Computed values

PrGaO3 [Pnma] by DFT (r2SCAN) → vibrational free energy (50 K) 60 meV/atom, vibrational free energy (100 K) 59 meV/atom, vibrational free energy (200 K) 49 meV/atom, vibrational free energy (298 K) 32 meV/atom, vibrational free energy (600 K) -59 meV/atom, vibrational free energy (1000 K) -235 meV/atom
GeSi [No. 51] by DFT (r2SCAN) → vibrational free energy (50 K) 49 meV/atom, vibrational free energy (100 K) 46 meV/atom, vibrational free energy (200 K) 34 meV/atom, vibrational free energy (298 K) 13 meV/atom, vibrational free energy (600 K) -92 meV/atom, vibrational free energy (1000 K) -289 meV/atom
Ca6Se5 [No. 12] by r2SCAN+rVV10 → vibrational free energy (50 K) 28 meV/atom, vibrational free energy (100 K) 24 meV/atom, vibrational free energy (200 K) 4 meV/atom, vibrational free energy (298 K) -27 meV/atom, vibrational free energy (600 K) -166 meV/atom, vibrational free energy (1000 K) -410 meV/atom
AgZnInSe3 [No. 8] by r2SCAN+rVV10 → vibrational free energy (50 K) 23 meV/atom, vibrational free energy (100 K) 16 meV/atom, vibrational free energy (200 K) -11 meV/atom, vibrational free energy (298 K) -49 meV/atom, vibrational free energy (600 K) -209 meV/atom, vibrational free energy (1000 K) -482 meV/atom